- SiO2 (amorphous, F coverage 4.1 nm⁻²), etch step (*O)2SiF2 + NF3(g) → (*O)SiF3 + *ONF2 (NF3 breaking the Si-O back bond), cleavage of the 1.61 Å bond of the Si initially coordinated by F at 1.56 and 1.58 Å and O at 1.60 and 1.61 Å, cell area 1.45 nm²: transition-state theory on RPBE//r2SCAN+rVV10 (remark: r2SCAN+rVV10 missed its lab check on barriers; a lower path may exist; one patch of a glass that a learned potential made; one site of one small amorphous model; the surface is metastable, as it has a lower form) decadic logarithm of the barrier-crossing frequency per vacant site in s⁻¹ from the gas at 1 Torr and 25 °C -34.8, decadic logarithm of the barrier-crossing frequency per vacant site in s⁻¹ from the gas at 1 Torr and 250 °C -18.8, decadic logarithm of the barrier-crossing frequency per vacant site in s⁻¹ from the gas at 1 Torr and 600 °C -10.0